First-principles data

compound & case & theory & remark & net charge on the attacked Hf by Bader partitioning [e] & net atomic charge of the leaving O from Bader analysis [e] & Bader charge of the molecule-derived attacking H [e] & Bader charge on the transferred H atom [e] \\
\hline
amorphous-phase HfSiO₄ & reaction Hf-O + H2 → Hf-H + H-O of one molecule with one Hf-O bond, pre-reaction complex at one 2.1 Å bond chosen for its low TS energy, attacked Hf coordinated by 5 O, leaving O by 3 Hf at 97° and 108° to that bond & r2SCAN+rVV10 & a learned potential made the glass & 2.61 & -1.28 & -0.01 & 0.02 \\